P2 Ru1 Sc6 (space group P31m, trigonal), substitutional Hf on the Sc site (11-fold site), site fraction 1/18 / mBEEF / density of states within about 0.4 eV of the Fermi level: 0.875 states/eV per atom
N1 O1 Sc2 (space group R-3m, rhombohedral), neutral B interstitial defect, supercell size: 28 atoms / mBEEF / density of states within about 0.4 eV of the Fermi level: 0.209 states/eV per atom
PtNi6Ge (space group P-6m2), neutral Ni vacancy (site 2 of 2), 24-atom cell / r2SCAN meta-GGA / density of states within about 0.4 eV of the Fermi level: 1.029 states/eV per atom / spin polarisation near the Fermi level: -52.97 % / net spin moment of the cell: 10.39 μB / largest spin moment on one atom: 0.629 μB
BaPt4In6 (space group P-6m2), Pb substituting for In (12-fold site), 1 in 18 / TM / density of states within about 0.4 eV of the Fermi level: 0.365 states/eV per atom
Mg1 Rh2 Si1 (space group Fm-3m, cubic), neutral Rh vacancy, supercell size: 32 atoms / DFT-LDA / density of states within about 0.4 eV of the Fermi level: 0.320 states/eV per atom
Cu1 Hf1 Mg1 Zn1 (space group F-43m, cubic) / r2SCAN meta-GGA / density of states within about 0.4 eV of the Fermi level: 0.333 states/eV per atom
Y2Ge2Bi (space group P4/mbm) / HSEsol / density of states within about 0.4 eV of the Fermi level: 0.431 states/eV per atom
As1 Ga2 In1 Sb2 (space group P3m1, trigonal), substitutional Se on the Sb site (next to 1 Ga and 3 In), site fraction 1/8 / r2SCAN meta-GGA / density of states within about 0.4 eV of the Fermi level: 0.147 states/eV per atom
Ca1 Nb6 Sn6 (space group P6/mmm, hexagonal), substitutional Al on the Sn site (site 2 of 3), site fraction 1/18 / HSE06 hybrid DFT / density of states within about 0.4 eV of the Fermi level: 0.395 states/eV per atom
ordered Mg0.5Zn1.5LaAl2 (space group C222, orthorhombic), substitutional Sn on the Al site (site 1 of 3), site fraction 1/12 / HSE06 hybrid DFT / density of states within about 0.4 eV of the Fermi level: 0.265 states/eV per atom
Bi4 Hf5 (space group I4/m, tetragonal) / rMS-RPBEl / density of states within about 0.4 eV of the Fermi level: 0.910 states/eV per atom
Cu1 Mo1 Zr2 (space group Fm-3m, cubic), neutral H interstitial defect, supercell size: 32 atoms / vdW-DF3-opt2 / density of states within about 0.4 eV of the Fermi level: 0.721 states/eV per atom
Au1 Y1 (space group P2_1/m, monoclinic) / GGA-PBEsol / density of states within about 0.4 eV of the Fermi level: 0.708 states/eV per atom
Ba3 Hf2 Mo1 O9 (space group P-3m1, trigonal) / SCAN+rVV10 / density of states within about 0.4 eV of the Fermi level: 0.188 states/eV per atom / spin polarisation near the Fermi level: 99.87 % / largest spin moment on one atom: 1.596 μB
Au3 Y4 Zn1 (space group P4/mmm, tetragonal), substitutional Ni on the Zn site, site fraction 1/4 / r2SCAN meta-GGA / density of states within about 0.4 eV of the Fermi level: 0.581 states/eV per atom
Au1 Ni4 Tm1 (space group F-43m, cubic), substitutional Li on the Au site, site fraction 1/4 / GGA-PBEsol (remark: doubtful: the cells may be in different spin or electronic states, so their differences needn't come from the stated change) / density of states within about 0.4 eV of the Fermi level: 1.990 states/eV per atom / spin polarisation near the Fermi level: -54.10 % / net spin moment of the cell: 8.89 μB / largest spin moment on one atom: 1.573 μB
Mo5 N8 V3 (space group P-3m1, trigonal), substitutional S on the N site (next to 3 Mo and 3 V), site fraction 1/16 / r2SCAN meta-GGA / density of states within about 0.4 eV of the Fermi level: 0.445 states/eV per atom
Sn3Si4C3 (space group Cm), neutral Sn vacancy (site 1 of 3), 30-atom cell / GGA-PBEsol (remark: doubtful: a label or description may not fit the structure that was computed) / density of states within about 0.4 eV of the Fermi level: 0.175 states/eV per atom
Ag1 Ba1 Pd1 Sb2 (space group Cmme, orthorhombic), substitutional Sn on the Sb site (4-fold site), site fraction 1/12 / r2SCAN meta-GGA / density of states within about 0.4 eV of the Fermi level: 0.364 states/eV per atom
cubic perovskite BaNbO3 (space group Pm-3m, cubic), substitutional La on the Nb site, site fraction 1/7 / OFR2 / density of states within about 0.4 eV of the Fermi level: 0.235 states/eV per atom
Al2 Cu8 Ga1 (space group P-1, triclinic) / r2SCAN meta-GGA / density of states within about 0.4 eV of the Fermi level: 0.266 states/eV per atom
Ge2 Ni3 Pt1 (space group P4mm, tetragonal), substitutional Ga on the Ge site (next to 5 Ni and 4 Pt), 25% Ga-doped / vdW-DF-cx / density of states within about 0.4 eV of the Fermi level: 0.374 states/eV per atom
S8 Zr5 (space group R-3m, rhombohedral), neutral Zr vacancy (site 2 of 3), supercell size: 26 atoms / GFN1-xTB (tight binding) / density of states within about 0.4 eV of the Fermi level: 1.611 states/eV per atom
Ag2 Al7 Ca1 Sr2 (space group C2/m, monoclinic), neutral Sr self-interstitial, supercell size: 36 atoms / HSE12s / density of states within about 0.4 eV of the Fermi level: 0.333 states/eV per atom